With DFT (PBEsol), we obtain for a neutral zinc monovacancy (V_Zn) in N3Y4Zn (space group P6_3/mmc, hexagonal) (48-atom host supercell, chemical potentials taken from the elemental phases) a formation energy of 0.9 eV.
With hybrid DFT (HSE06), we obtain for the (010) surface of Mg2GeSiO6 (space group P21/c) (5.0 Å film) a surface energy of 1.2 J/m².